1. Mg2Sn3ZnO6 (space group Pm), neutral Mg vacancy (site 2 of 2), 24-atom cell: DD-r²SCANH calculated largest gap near EF 1.734 eV, calculated E_gap (HOMO-LUMO) 1.734 eV
2. V2Bi intermetallic (space group No. 139): r2SCAN mean atomic volume 18.6 Å³ per atom
3. RbAlF2Cl2 (space group No. 123): SCAN+rVV10 mean atomic volume 18.8 Å³ per atom
4. Mg3VRh4 (space group P4/mmm): r2SCAN electronic density of states near the Fermi level (within about 0.2 eV) 0.566 states/eV per atom, spin polarisation in the vicinity of the Fermi level 32.33 %, largest atomic spin magnetic moment 0.554 Bohr magnetons
5. niobium vanadium telluride NbV3Te8 (space group No. 166), isolated sheet, 1-layer: rVV10 (remark: doubtful: the cells may differ in a second way, such as a distortion that only some of them made, so their differences needn't come from the stated change) work function Φ 4.76 eV
6. niobium osmium antimonide NbOsSb (space group No. 216), neutral missing Os atom, 24-atom host supercell: PBEsol (remark: doubtful) total spin moment ms of the cell 0.409 Bohr magnetons, largest atomic spin magnetic moment 0.065 Bohr magnetons
7. SnGe2SeTe2 (space group No. 8): PBEsol lattice parameter a 18.28 angstrom, cell length b 4.169 angstrom, c-axis lattice parameter 4.231 angstrom, volumetric mass density 6.306 g/cc, mean nearest-neighbor separation 2.794 angstrom, conventional unit cell angle β 102.3 degrees
8. palladium zirconium antimonide PdZrSb2 (space group No. 129): r²SCAN+SOC (remark: doubtful: it includes the strain energy of another functional's geometry) enthalpy of formation -0.59 eV atom⁻¹